{"compound": "amorphous Ga-Zn oxide (Ga:Zn = 1:1)", "system": "O atom (neighbours Ga at 1.85 Å (which has 4 O), Zn at 1.87 Å (3 O), Zn at 1.95 Å (4 O); 3.61 Å from the defect) at an O vacancy holding one H (charge 0; as H on metal; the missing O was bonded to 2 Ga and 2 Zn; nearest metals Ga at 1.7 Å, Ga at 1.9 Å, Zn at 2.2 Å, Zn at 2.4 Å and Zn at 3.5 Å)", "method": "HSE06 on r²SCAN geometries", "remark": "not checked against measurements; a learned potential made the glass; this form is never the stable one in HSE06", "isotropic component of the ¹⁷O hyperfine tensor [MHz]": -59.6, "principal ¹⁷O HFCC (smallest in magnitude) [MHz]": -48.5, "intermediate-magnitude principal value of the ¹⁷O hyperfine tensor [MHz]": -48.7, "¹⁷O hyperfine coupling A_zz (largest-magnitude principal value) [MHz]": -81.5}
{"compound": "amorphous In-Ga-Zn-O (In:Ga:Zn = 1:1:4)", "system": "O atom (neighbours Zn at 1.89 Å (which has 3 O), Zn at 1.95 Å (4 O), Zn at 1.99 Å (4 O), Zn at 2.19 Å (4 O); 2.89 Å from the defect) at an O vacancy with one H 2.2 Å away (charge 0; as H on metal; the missing O was bonded to 4 Zn; the metals nearest to the vacant site are Zn at 1.5 Å, Zn at 2.3 Å, Zn at 2.9 Å, Zn at 3.1 Å and Zn at 3.2 Å)", "method": "r2SCAN meta-GGA", "remark": "not checked against measurements; a learned potential made the glass; it may ionize in a larger cell; this form is never the stable one in HSE06", "isotropic component of the ¹⁷O hyperfine tensor [MHz]": -46.3, "principal ¹⁷O HFCC (smallest in magnitude) [MHz]": -38.0, "intermediate-magnitude principal value of the ¹⁷O hyperfine tensor [MHz]": -38.7, "¹⁷O hyperfine coupling A_zz (largest-magnitude principal value) [MHz]": -62.1}
{"compound": "amorphous In-Ga-Zn-O (In:Ga:Zn = 1:3:6)", "system": "O atom (neighbours Ga at 1.87 Å (which has 3 O), Zn at 1.88 Å (3 O), Zn at 2.10 Å (4 O), Zn at 2.23 Å (4 O); 4.03 Å from the defect) at an O vacancy holding one H (charge 0; as H on metal; the missing O was bonded to 2 Ga and 2 Zn; nearest metals Zn at 2.0 Å, Zn at 2.1 Å, Ga at 2.1 Å, Ga at 2.3 Å and Zn at 3.1 Å)", "method": "HSE06 on r²SCAN geometries", "remark": "not checked against measurements; a learned potential made the glass; this form is never the stable one in HSE06", "isotropic component of the ¹⁷O hyperfine tensor [MHz]": -36.6, "principal ¹⁷O HFCC (smallest in magnitude) [MHz]": -24.1, "intermediate-magnitude principal value of the ¹⁷O hyperfine tensor [MHz]": -24.5, "¹⁷O hyperfine coupling A_zz (largest-magnitude principal value) [MHz]": -61.4}
{"compound": "a-In-Ga-O (cation ratio In:Ga = 1:2)", "system": "O atom (neighbours Ga at 1.80 Å (which has 3 O), Ga at 1.89 Å (4 O); 1.94 Å from the defect) at an O vacancy with one H 3.7 Å away (charge 0; as H on metal; the missing O was bonded to 3 Ga; the metals nearest to the vacant site are Ga at 1.8 Å, Ga at 1.9 Å, In at 2.7 Å, Ga at 2.9 Å and Ga at 3.8 Å)", "method": "r2SCAN meta-GGA", "remark": "not checked against measurements; a learned potential made the glass; this form is never the stable one in HSE06", "isotropic component of the ¹⁷O hyperfine tensor [MHz]": -94.0, "principal ¹⁷O HFCC (smallest in magnitude) [MHz]": -83.0, "intermediate-magnitude principal value of the ¹⁷O hyperfine tensor [MHz]": -84.0, "¹⁷O hyperfine coupling A_zz (largest-magnitude principal value) [MHz]": -114}
{"compound": "amorphous In-Ga-Zn-O (In:Ga:Zn = 1:1:2)", "system": "O atom (neighbours Ga at 1.88 Å (which has 4 O), Ga at 1.91 Å (3 O), Zn at 2.01 Å (4 O); 5.33 Å from the defect) at an O vacancy holding one H (charge 0; as H on metal; the missing O was bonded to 2 Ga and 1 Zn; nearest metals Ga at 1.5 Å, Zn at 2.0 Å, In at 3.0 Å, Zn at 3.2 Å and Zn at 3.3 Å)", "method": "r2SCAN meta-GGA", "remark": "not checked against measurements; a learned potential made the glass; this form is never the stable one in HSE06", "isotropic component of the ¹⁷O hyperfine tensor [MHz]": -102, "principal ¹⁷O HFCC (smallest in magnitude) [MHz]": -92.0, "intermediate-magnitude principal value of the ¹⁷O hyperfine tensor [MHz]": -92.0, "¹⁷O hyperfine coupling A_zz (largest-magnitude principal value) [MHz]": -121}
{"compound": "a-Ga-Zn-O (cation ratio Ga:Zn = 5:1)", "system": "O atom (neighbours Ga at 1.84 Å (which has 3 O), Ga at 1.86 Å (4 O), Zn at 2.04 Å (5 O); 3.13 Å from the defect) at an O vacancy holding one H (charge 0; as H on metal; the missing O was bonded to 3 Ga; nearest metals Ga at 1.5 Å, Ga at 2.9 Å, Ga at 3.1 Å, Ga at 3.2 Å and Ga at 3.3 Å)", "method": "LAK on r²SCAN geometries", "remark": "not checked against measurements; a learned potential made the glass; this form is never the stable one in HSE06", "isotropic component of the ¹⁷O hyperfine tensor [MHz]": -57.5, "principal ¹⁷O HFCC (smallest in magnitude) [MHz]": -44.0, "intermediate-magnitude principal value of the ¹⁷O hyperfine tensor [MHz]": -44.5, "¹⁷O hyperfine coupling A_zz (largest-magnitude principal value) [MHz]": -84.1}
{"compound": "a-Ga-Zn-O (cation ratio Ga:Zn = 1:5)", "system": "O atom (neighbours Zn at 1.82 Å (which has 3 O), Zn at 1.94 Å (4 O), Zn at 1.94 Å (4 O); 3.07 Å from the defect) at an O vacancy with one H 2.4 Å away (charge 0; as H on metal; the missing O was bonded to 1 Ga and 3 Zn; the metals nearest to the vacant site are Ga at 1.7 Å, Zn at 2.1 Å, Zn at 2.1 Å, Zn at 2.5 Å and Ga at 3.2 Å)", "method": "HSE06 on r²SCAN geometries", "remark": "not checked against measurements; a learned potential made the glass; this form is never the stable one in HSE06", "isotropic component of the ¹⁷O hyperfine tensor [MHz]": -32.5, "principal ¹⁷O HFCC (smallest in magnitude) [MHz]": -23.4, "intermediate-magnitude principal value of the ¹⁷O hyperfine tensor [MHz]": -23.5, "¹⁷O hyperfine coupling A_zz (largest-magnitude principal value) [MHz]": -50.5}